## a-SiO₂ (4.1 OH/nm²), reaction O-H* + SiH2(NEt2)2 → O-SiH2(NEt2)* + HNEt2 (SiH2(NEt2)2 = bis(diethylamino)silane) at a full inhibitor layer of (dimethylamino)trimethylsilane (bound by SiMe3(NMe2) + H* → SiC3H9* + C2H7N; 2.8 per nm²), less one molecule per cell,, at a gas pressure of 10 Pa, in a 1.45 nm² simulation cell
transition-state theory on HSE06-D3(BJ)//r2SCAN+rVV10 results
remark: not checked against measurements; one patch of a glass that a learned potential made; the slab has a lower form; with estimated vibrations
log10(r_net / s⁻¹) per site at 150 °C, competing reactions neglected: -2.6
log10(r_net / s⁻¹) per site at 250 °C, competing reactions neglected: -2.8
log10(r_net / s⁻¹) per site at 350 °C, competing reactions neglected: -2.9

## AlH(CH₃)Cl* on Al/Rh-terminated RhAl(110)
rev-vdW-DF2 results
remark: this method missed its lab check
binding energy to the surface (negative if bound): -2.65 eV
ΔE_f [Al(s), CH₄(g), HCl(g), H₂(g) reference]: -2.68 eV

## HfO₂ (No. 29), nearest-neighbor Sc_{Hf}–C_{O} pair, charge -1, at a 3-fold site of O, C1 symmetry, atom: the defect's C, with 1 O, 3 Hf and 1 Sc as neighbours
r²SCAN results
remark: the structure may be metastable in r2SCAN
highest single-atom vibrational wavenumber with all other atoms frozen: 724 1/cm
Einstein wavenumber along the intermediate principal axis (all other atoms fixed): 635 1/cm
lowest principal Einstein frequency of the atom with the rest of the lattice held fixed: 480 1/cm

## Si₃N₄ on (001)-oriented Si, Si atom (bonded to 1 H at 1.52 Å and 4 N at 1.80 to 1.92 Å; bonded to the added H; 1.5 Å into the amorphous Si3N4 from the interface) at interstitial H (charge -1; 1.1 Å into the amorphous Si3N4 from the interface) in a stack
PBEsol ΔSCF on HSE06 geometries results
remark: atoms' shifts narrowly missed their lab check; one small model of the interface; the frozen core made Si's shifts 12% too large in test molecules
Si 2p CLS vs. the same atom with the defect absent: -1.07 eV
initial-state term of ΔE_B(Si 2p) relative to the same atom in the defect-free model: -0.94 eV
final-state component of the Si 2p CLS vs. the same atom in the defect-free cell: -0.13 eV